First-principles data

| crystal | space group | experimental value | functional | result |
|---|---|---|---|---|
| MnN$_3$O$_6$Rb | R3, rhombohedral | - | r²SCAN+U shifted to the HSE06 gap | refractive index extrapolated to infinite wavelength 1.71; high-frequency relative permittivity 2.92; refractive index at 589 nm 1.74; birefringence Δn at long wavelengths 0.020; Δn at 589 nm 0.019; Abbe no. 28 |
| CdCl$_8$Li$_3$Tl$_3$ | R$\bar{3}$m, rhombohedral | - | r²SCAN+rVV10 shifted to the HSE06 gap | refractive index extrapolated to infinite wavelength 1.95; high-frequency relative permittivity 3.79; refractive index at 589 nm 2.01; birefringence Δn at long wavelengths 0.071; Δn at 589 nm 0.077; Abbe no. 22 |
| LaRbSiTe$_4$ | P2$_1$/m, monoclinic | - | r²SCAN+rVV10 shifted to the HSE06 gap | refractive index extrapolated to infinite wavelength 2.60; high-frequency relative permittivity 6.76; refractive index at 589 nm 2.95; birefringence Δn at long wavelengths 0.152; Δn at 589 nm 0.375; threshold energy for direct absorption of 1 per micrometer 2.08 eV |
| hematophanite (ClFe$_3$O$_8$Pb$_4$) | - | - | r²SCAN+U shifted to the HSE06 gap | refractive index extrapolated to infinite wavelength 2.44; high-frequency relative permittivity 5.94; refractive index at 589 nm 2.57; birefringence Δn at long wavelengths 0.022; Δn at 589 nm 0.028; Abbe no. 13 |
| Ca$_3$GaP$_3$ | Pnma, orthorhombic | - | r²SCAN shifted to the HSE06 gap | refractive index extrapolated to infinite wavelength 2.89; high-frequency relative permittivity 8.33; refractive index at 589 nm 3.31; birefringence Δn at long wavelengths 0.054; Δn at 589 nm 0.023; threshold energy for direct absorption of 1 per micrometer 1.78 eV |
| PbCoF4 | I41/a | - | r²SCAN+U shifted to the HSE06 gap | refractive index extrapolated to infinite wavelength 1.69; high-frequency relative permittivity 2.85; refractive index at 589 nm 1.71; birefringence Δn at long wavelengths 0.001; Δn at 589 nm 0.001; Abbe no. 41 |
| RbTmGeTe3 | P21/m | - | r²SCAN+rVV10 shifted to the HSE06 gap | refractive index extrapolated to infinite wavelength 2.88; high-frequency relative permittivity 8.29; refractive index at 589 nm 3.09; birefringence Δn at long wavelengths 0.611; Δn at 589 nm 0.465; threshold energy for direct absorption of 1 per micrometer 1.38 eV |
| C$_{12}$H$_{16}$N$_4$O$_6$S | P2$_1$, monoclinic | - | r²SCAN+rVV10 shifted to the HSE06 gap | refractive index extrapolated to infinite wavelength 1.75; high-frequency relative permittivity 3.05; refractive index at 589 nm 1.79; birefringence Δn at long wavelengths 0.286; Δn at 589 nm 0.332; Abbe no. 24 |
| BaSb | P-62m | - | r²SCAN+rVV10 shifted to the HSE06 gap | refractive index extrapolated to infinite wavelength 2.91; high-frequency relative permittivity 8.47; refractive index at 589 nm 3.88; birefringence Δn at long wavelengths 0.812; Δn at 589 nm 2.450; threshold energy for direct absorption of 1 per micrometer 1.60 eV |
| BiHInRb | R3m, rhombohedral | - | r²SCAN+rVV10 shifted to the HSE06 gap | refractive index extrapolated to infinite wavelength 3.32; high-frequency relative permittivity 11.1; refractive index at 589 nm 3.20; birefringence Δn at long wavelengths 1.225; Δn at 589 nm 0.668; threshold energy for direct absorption of 1 per micrometer 0.49 eV |
| Na$_3$S$_8$Tb$_3$Zr | R$\bar{3}$m, rhombohedral | - | r²SCAN shifted to the HSE06 gap | refractive index extrapolated to infinite wavelength 2.29; high-frequency relative permittivity 5.26; refractive index at 589 nm 2.44; birefringence Δn at long wavelengths 0.177; Δn at 589 nm 0.231; threshold energy for direct absorption of 1 per micrometer 2.95 eV |
| Hg$_3$Te$_4$Tl$_2$ | C2/c, monoclinic | - | r²SCAN+rVV10 shifted to the HSE06 gap | refractive index extrapolated to infinite wavelength 3.53; high-frequency relative permittivity 12.4; refractive index at 589 nm 4.62; birefringence Δn at long wavelengths 0.354; Δn at 589 nm 1.080; threshold energy for direct absorption of 1 per micrometer 1.61 eV |
| Ag$_2$SSeSr | I4cm, tetragonal | - | r²SCAN+rVV10 shifted to the HSE06 gap | refractive index extrapolated to infinite wavelength 2.44; high-frequency relative permittivity 5.97; refractive index at 589 nm 2.68; birefringence Δn at long wavelengths 0.004; Δn at 589 nm 0.001; threshold energy for direct absorption of 1 per micrometer 1.87 eV |
| CsO$_9$P$_3$Zn | R3, rhombohedral | - | r²SCAN shifted to the HSE06 gap | refractive index extrapolated to infinite wavelength 1.54; high-frequency relative permittivity 2.36; refractive index at 589 nm 1.55; birefringence Δn at long wavelengths 0.015; Δn at 589 nm 0.015; Abbe no. 77 |
| Bi3InS6 | Cmc21 | - | r²SCAN shifted to the HSE06 gap + spin-orbit coupling | refractive index extrapolated to infinite wavelength 3.49; high-frequency relative permittivity 12.1; refractive index at 589 nm 4.59; birefringence Δn at long wavelengths 0.098; Δn at 589 nm 0.140; threshold energy for direct absorption of 1 per micrometer 1.61 eV |
| SbSeI | P21/m | - | r²SCAN+rVV10 shifted to the HSE06 gap | refractive index extrapolated to infinite wavelength 3.18; high-frequency relative permittivity 10.1; refractive index at 589 nm 4.05; birefringence Δn at long wavelengths 0.438; Δn at 589 nm 1.091; threshold energy for direct absorption of 1 per micrometer 1.81 eV |
| BNaO$_3$Ra | C2/m, monoclinic | - | r²SCAN shifted to the HSE06 gap | refractive index extrapolated to infinite wavelength 1.72; high-frequency relative permittivity 2.97; refractive index at 589 nm 1.74; birefringence Δn at long wavelengths 0.030; Δn at 589 nm 0.031; Abbe no. 58 |
| GeK$_2$O$_3$ | Cmc2$_1$, orthorhombic | - | r²SCAN shifted to the HSE06 gap | refractive index extrapolated to infinite wavelength 1.59; high-frequency relative permittivity 2.53; refractive index at 589 nm 1.61; birefringence Δn at long wavelengths 0.022; Δn at 589 nm 0.023; Abbe no. 46 |
| C11H15N3O6S | P21 | - | r²SCAN+rVV10 shifted to the HSE06 gap | refractive index extrapolated to infinite wavelength 1.68; high-frequency relative permittivity 2.82; refractive index at 589 nm 1.70; birefringence Δn at long wavelengths 0.184; Δn at 589 nm 0.209; Abbe no. 37 |
| GaO$_6$ScZn$_3$ | R3m, rhombohedral | - | r²SCAN shifted to the HSE06 gap | refractive index extrapolated to infinite wavelength 1.91; high-frequency relative permittivity 3.66; refractive index at 589 nm 1.96; birefringence Δn at long wavelengths 0.018; Δn at 589 nm 0.020; Abbe no. 27 |
| MgPa$_2$S$_5$ | Pbam, orthorhombic | - | r²SCAN shifted to the HSE06 gap | refractive index extrapolated to infinite wavelength 3.93; high-frequency relative permittivity 15.4; refractive index at 589 nm 3.31; birefringence Δn at long wavelengths 0.901; Δn at 589 nm 0.593; threshold energy for direct absorption of 1 per micrometer 0.67 eV |
| Ba$_3$O$_8$P$_2$ | P2$_1$/c, monoclinic | Ba3O8P2 (R-3m): refractive index 1.645 (at 589 nm, greatest principal value) | r²SCAN shifted to the HSE06 gap | refractive index extrapolated to infinite wavelength 1.58; high-frequency relative permittivity 2.50; refractive index at 589 nm 1.59; birefringence Δn at long wavelengths 0.028; Δn at 589 nm 0.029; Abbe no. 61 |
| Cu2ICl | I-42d | - | r²SCAN shifted to the HSE06 gap | refractive index extrapolated to infinite wavelength 2.17; high-frequency relative permittivity 4.70; refractive index at 589 nm 2.27; birefringence Δn at long wavelengths 0.011; Δn at 589 nm 0.015; threshold energy for direct absorption of 1 per micrometer 2.56 eV |
| Ag$_4$O$_5$Te | I4/m, tetragonal | - | r²SCAN shifted to the HSE06 gap | refractive index extrapolated to infinite wavelength 2.67; high-frequency relative permittivity 7.13; refractive index at 589 nm 2.66; birefringence Δn at long wavelengths 0.009; Δn at 589 nm 0.612; threshold energy for direct absorption of 1 per micrometer 1.01 eV |
| K$_2$NiO$_2$ | I4/mmm, tetragonal | - | r²SCAN+U shifted to the HSE06 gap | refractive index extrapolated to infinite wavelength 1.73; high-frequency relative permittivity 2.98; refractive index at 589 nm 1.77; birefringence Δn at long wavelengths 0.298; Δn at 589 nm 0.354; Abbe no. 20 |
| CaHF | F-43m | - | r²SCAN shifted to the HSE06 gap | refractive index extrapolated to infinite wavelength 1.61; high-frequency relative permittivity 2.59; refractive index at 589 nm 1.63; Abbe no. 43; threshold energy for direct absorption of 1 per micrometer 6.61 eV; theoretical absorption threshold measured from the band-gap energy 0.43 eV |
| YGe2NbO8 | I-4m2 | - | r²SCAN shifted to the HSE06 gap | refractive index extrapolated to infinite wavelength 2.01; high-frequency relative permittivity 4.05; refractive index at 589 nm 2.06; birefringence Δn at long wavelengths 0.110; Δn at 589 nm 0.113; Abbe no. 31 |
| C31H32BrN3O3 | P1 | - | r²SCAN+rVV10 shifted to the HSE06 gap | refractive index extrapolated to infinite wavelength 1.77; high-frequency relative permittivity 3.12; refractive index at 589 nm 1.82; birefringence Δn at long wavelengths 0.275; Δn at 589 nm 0.324; Abbe no. 20 |
| Li2TaNbOs2Si2 | P-4m2 | - | r²SCAN shifted to the HSE06 gap | refractive index extrapolated to infinite wavelength 4.26; high-frequency relative permittivity 18.1; refractive index at 589 nm 5.83; birefringence Δn at long wavelengths 0.002; Δn at 589 nm 0.014; threshold energy for direct absorption of 1 per micrometer 2.19 eV |
| LaO$_6$PaSr$_2$ | P2$_1$/c, monoclinic | - | r²SCAN shifted to the HSE06 gap | refractive index extrapolated to infinite wavelength 1.90; high-frequency relative permittivity 3.60; refractive index at 589 nm 1.93; birefringence Δn at long wavelengths 0.023; Δn at 589 nm 0.024; Abbe no. 45 |
| Cl$_6$KNpTl | P$\bar{3}$1c, trigonal | - | r²SCAN+rVV10 shifted to the HSE06 gap | refractive index extrapolated to infinite wavelength 1.74; high-frequency relative permittivity 3.04; refractive index at 589 nm 1.78; birefringence Δn at long wavelengths 0.028; Δn at 589 nm 0.030; Abbe no. 25 |
| CdF$_6$NaY | P3, trigonal | - | r²SCAN shifted to the HSE06 gap | refractive index extrapolated to infinite wavelength 1.54; high-frequency relative permittivity 2.37; refractive index at 589 nm 1.55; birefringence Δn at long wavelengths 0.012; Δn at 589 nm 0.012; Abbe no. 89 |